DFT results

Crystal; Space group; Method; Elastic constant C44 [GPa]; Poisson's ratio (Hill average); Longitudinal speed of sound in a polycrystal [km/s]; Transverse speed of sound in a polycrystal [km/s]; Elastic Debye temperature [K]
CdZn3Pb2O8; R-3m; PET-OMAD-S (machine-learned potential); 39.40; 0.364; 4.915; 2.272; 325.8